Formula & Symmetry & Case & Theory & Remark & Result \\
\hline
ZrN & No. 225 & shear plane (001), shear direction [100], remaining stresses zero & RPBE & - & true shear stress τ at γ = 21% 24.8 GPa; true shear stress τ at γ = 24.5% 27.4 GPa; true shear stress τ at γ = 28% 28.5 GPa; true shear stress τ at γ = 31.5% 28.0 GPa; true shear stress τ at γ = 35% 24.8 GPa \\
IrAl₃ & No. 194 & Na₃As structure, sheared on the (011̄0) plane in the [21̄1̄0] direction, all other stresses zero & DFT (r2SCAN) & - & true shear stress τ at γ = 21% 11.2 GPa; true shear stress τ at γ = 21.9% 11.5 GPa \\
Os & No. 194 & shear plane (0001), shear direction [11̄00], remaining stresses zero & RPBE & - & true shear stress τ at γ = 1.4% 3.49 GPa; true shear stress τ at γ = 3.5% 8.60 GPa; true shear stress τ at γ = 7% 16.2 GPa; true shear stress τ at γ = 8.8% 19.2 GPa; true shear stress τ at γ = 10.5% 21.4 GPa; true shear stress τ at γ = 12.2% 22.1 GPa \\
GeTe & No. 160 & polar rhombohedral phase, (011̄1̄)[101̄1] shear, remaining stresses relaxed & DFT (PBEsol) & past the peak, where the crystal may have given way & true shear stress τ at γ = 1.92% -0.23 GPa \\